Crystal	Case	Theory	Remark	Result
Si(100)-2×1 covered by OH and H (one each per dimer), same-side OH arrangement along the dimer row	reaction O-H* + O-AlCl2* → (O)2AlCl* + HCl (later ligand exchange; following O-H* + AlCl3 → O-AlCl2* + HCl; the grafted Al is bonded to one O and one OH of the surface), A = 1.18 nm² per surface cell	transition-state theory on ωB97M-V//r2SCAN+rVV10 with a CCSD(T) cluster correction	r2SCAN+rVV10 missed its lab check on barriers; the products lie above the transition state	log10 of the rate constant of crossing the barrier in s⁻¹ (100 °C) -0.9; log10 of the rate constant of crossing the barrier in s⁻¹ (200 °C) 2.0; log10 of the rate constant of crossing the barrier in s⁻¹ (300 °C) 3.9; log10 of the rate constant of crossing the barrier in s⁻¹ (400 °C) 5.3
clean Si(001)-(2×1)	reaction AsH2C(CH3)3(g) → AsHC(CH3)3* + H* (dissociative adsorption) at the two atoms of one dimer (bare Ge and bare Ge), A = 2.36 nm² per surface cell	transition-state theory on r2SCAN+rVV10	this method missed its lab check on barriers	log10 of the rate constant of crossing the barrier in s⁻¹ (from the adsorbed state, 400 °C) 7.5; log10 of the rate constant of crossing the barrier in s⁻¹ (from the adsorbed state, 600 °C) 8.7; log10 of the rate constant of crossing the barrier in s⁻¹ (from the adsorbed state, 800 °C) 9.5; log10 of the rate constant of crossing the barrier in s⁻¹ (from the adsorbed state, 1000 °C) 10.0
α-cristobalite SiO2(101) with 4.9 single silanols per nm²	reaction O-Hf(C5H5)(NMe2)2* + NH3 → O-Hf(NH2)(NMe2)2* + CpH (co-reactant's ligand exchange; following O-H* + HfCp(NMe2)3 → O-Hf(C5H5)(NMe2)2* + HNMe2; the grafted Hf is bonded to one O of the surface), 1.63 nm² cell	transition-state theory on ωB97M-V//r2SCAN+rVV10	r2SCAN+rVV10 missed its lab check on barriers; a barrierless path may exist; a higher saddle may lie on the way; the products lie above the transition state	log10 of the rate constant of crossing the barrier in s⁻¹ (from the adsorbed state, 300 °C) -1.2; log10 of the rate constant of crossing the barrier in s⁻¹ (from the adsorbed state, 400 °C) 0.9